Q: What does r²SCAN+rVV10 give for ordered Ba0.5Sr0.5PtAs (P-3m1)?
A: The states at the Fermi level is 0.71 per eV per atom.